Calculated properties

A free-standing 0.98 nm diameter [2-1-10] nanowire of Pd2Al3 (P-3m1) (20 atoms per repeat, as Al12Pd8) was studied in PBEsol on rescaled r2SCAN geometries (remark: not checked against measurements), where its excess energy over the bulk crystal (0 K) equals 0.755 eV/atom and its excess energy per nominal surface area (0 K) equals 1.87 J/m².
rock-salt CaO with 2 Be for Ca in 16 formula units (one quasi-random cell, stress-free) was studied in PBEsol (remark: not checked against measurements), where its energy relative to 0.875 rock-salt CaO + 0.125 wurtzite BeO equals 201.1 meV per formula unit.
Sn_Y in cubic yttria (Ia-3) (charge 0, spin 1/2, on the Y site with 6 O at a mean 2.28 Å, about S6 symmetry, nucleus: Sn with 6 O at 2.27 to 2.28 Å, part of the defect and with the most spin) was studied in r2SCAN on HSE06 geometries (remark: this charge is never the stable one), where its net spin on the atom (in its Voronoi cell) equals 0.331 electrons.
A C atom (bonded to 3 H and O; one of 4 alike) of intact adsorbed Ti(OMe)4 on bare α-Al2O3(0001) (coverage 0.73 per nm²) was studied in r2SCAN+rVV10, where its bond length C-H equals 1.09 Å, its bond length C-O equals 1.43 Å and its height above the adsorbate-free surface's top heavy atom equals 2.9 Å.
gaseous Sc(OH)(OiPr) (name: hydroxo(isopropoxo)scandium) was studied in ωB97M-V//ωB97X-D3(BJ) (remark: not checked against measurements), where its adiabatic electron affinity equals 0.67 eV.
A metal with a share of the trapped electrons at interstitial H (charge -1; with two electrons trapped on metals) in amorphous phase of In-Ga-Zn-O with 1:4:1 cation stoichiometry was studied in HSE06 ΔSCF on r2SCAN geometries (remark: not checked against measurements; a learned potential made the glass; without the cell's charged background, about 0.2 eV higher per unit of positive charge; some sites may ionize in a larger cell; most sites include a lasting rearrangement of the glass; most sites are probably less stable than at charge +1), where its core-level Ga 2p binding-energy shift (relative to its element's mean in the defect-free film, mean over 17 sites where that is Ga) equals -0.57 eV, its core-level Ga 2p binding-energy shift (relative to its element's mean in the defect-free film, lowest of 17 sites where that is Ga) equals -1.24 eV and its core-level Ga 2p binding-energy shift (relative to its element's mean in the defect-free film, highest of 17 sites where that is Ga) equals 0.08 eV.
the reaction Co(tmeda)Cl2* → Co(tmeda)Cl* + Cl* on Co/Si-terminated CoSi(100) precovered with 2.6 N(CH3)2 per nm² (1.56 nm² cell, tmeda: tetramethylethylenediamine) was studied in harmonic transition-state theory on r2SCAN+rVV10//rev-vdW-DF2 (remark: the same calculation in rev-vdW-DF2 missed its lab check on clean surfaces' barriers; the energy of spin polarization is rev-vdW-DF2's; an adsorbed state may be short-lived; no saddle was found on the path; the slab's lower magnetic state isn't used; may be too fast, as any rise to the separated fragments isn't counted), where its log10 of the forward rate constant in s⁻¹ (200 °C) equals 12.9, its log10 of the forward rate constant in s⁻¹ (300 °C) equals 13.1 and its log10 of the forward rate constant in s⁻¹ (400 °C) equals 13.1.
The ligand transfer F* + SiH2Cl2 → Cl* + SiH2FCl, which hands Cl to a top Zn atom (originally bonded to 4 F and 1 O) on fluorine-passivated wurtzite ZnO(10-10) with 11.9 fluorine atoms per nm² (1.34 nm² surface cell) was studied in r2SCAN+rVV10 (remark: the surface is metastable, as it has a lower form), where its Cl-Zn distance at the transition state (a bond that the reaction forms) equals 2.40 Å, its Si-F distance at the transition state (a bond that the reaction forms) equals 1.82 Å, its Si-Cl distance at the transition state (a bond that the reaction breaks) equals 2.33 Å, its F-Zn distance at the transition state (a bond that the reaction breaks) equals 2.21 Å and its lower bound on the transition state's imaginary frequency equals 85 cm-1.
Within r2SCAN, a Ga atom (bonded to 4 O; 2.67 Å from the defect) at interstitial H (charge +1; as a hydroxyl; nearest metals Ga at 2.3 Å, Ga at 2.4 Å, Ga at 2.7 Å, Ga at 2.8 Å and In at 2.9 Å) in amorphous In-Ga oxide (In:Ga = 1:1) (remark: such values missed their lab check; a learned potential made the glass) is found to have a quadrupole coupling C_Q of ⁷¹Ga of -22.0 MHz and a field-gradient asymmetry η of 0.28.
Within LAK on r2SCAN+rVV10 geometries, 2H-MoS2 (P63/mmc) substitutionally doped with fluorine to 7.7×10²⁰ cm⁻³ (2.08% of the sulfur sites) (bulk, supercell with neutral dopants, fixed undoped r2SCAN+rVV10 lattice, Wyckoff site symmetry m, spin-orbit coupling omitted) (remark: not checked against measurements; another form is close in energy, and other methods may prefer it; one dopant per cell can't show mixed charge states) is found to have a number of free carriers per dopant in the host's bands of 0.00.
The reaction O-H* + SiH2Me2 → O-SiHMe2* + H2 (first ligand exchange) on hydroxylated HfO2(-111) of the monoclinic phase, with 2.3 terminal and 2.3 bridging OH groups per nm² (1.31 nm² supercell) was studied in rev-vdW-DF2//r2SCAN+rVV10 (remark: not checked against measurements), where its adsorption energy before reaction (negative if bound) equals -0.64 eV and its reaction energy (from the separated reactants to the separated products, at the best site found) equals -1.35 eV.
Within RPBE//r2SCAN+rVV10, the reaction HI(g) → I(surface) + 1/2 H2(g) on I-adsorbed Ge(100) (θ = 12.5 I/nm², clean starting surface: p(2×2), buckled dimers) (1.28 nm² surface cell) (remark: r2SCAN+rVV10 missed its lab check on metals; a lower structure may exist; a rebuilt layer, which a real surface needn't reach) is found to have a mean reaction energy (from zero up to this coverage) of -0.52 eV.